DFT results

[HSE] La2Cu2GeSn (P-6m2): electronic DOS in a window of about ±0.2 eV centered on the Fermi energy = 0.196 states/eV per atom
[DFT-LDA] FeO6Pb2W (Fm-3m): electronic DOS in a window of about ±0.2 eV centered on the Fermi energy = 0.238 states/eV per atom, electron spin polarization in an energy window around E_F = -99.97 %, maximum site-projected spin moment = 3.644 μ_B
[MS2] AuAgCuZn (F-43m): electronic DOS in a window of about ±0.2 eV centered on the Fermi energy = 0.276 states/eV per atom, mean Fermi speed = 12.70 10⁵ m/s
[SOGGA11] Au4InLu (Cmmm): electronic DOS in a window of about ±0.2 eV centered on the Fermi energy = 0.337 states/eV per atom